Crystal, Space group, Theory, Effective mass of electrons [m₀]
Br4MnSr, P2/m, r²SCAN+U+rVV10, 0.71